Simulation summary

At the HSE06 hybrid DFT level, a vacancy on the Al sublattice (V_{Al}) in theta-Al2O3 in C2/m (charge 0, spin 3/2, on the Al site with 4 O at a mean 1.77 Å, about C2 symmetry, nucleus: Al with 6 O at 1.82 to 1.95 Å, part of the defect, 3.58 Å from the atom with the most spin) (remark: the ground state is unsure; the isotropic part lacks core polarization) shows a smallest-magnitude principal value of the ²⁷Al hyperfine tensor of -7.67 MHz, an aluminum-27 A-tensor principal value ranked second by magnitude of -8.57 MHz and a largest-magnitude principal value of the ²⁷Al hyperfine tensor of -8.91 MHz. According to HSE06 hybrid DFT, the H-vacancy pair (H_{i}–V_{N}) in w-AlN (charge +1, spin 1/2, about C1 symmetry, nucleus: Al with 1 H at 1.76 Å and 3 N at 1.84 to 1.88 Å, 3.37 Å from the atom with the most spin) (remark: this charge is never the stable one; the isotropic part lacks core polarization) has a smallest-magnitude principal value of the ²⁷Al hyperfine tensor of 18.3 MHz, an aluminum-27 A-tensor principal value ranked second by magnitude of 18.3 MHz and a largest-magnitude principal value of the ²⁷Al hyperfine tensor of 25.8 MHz.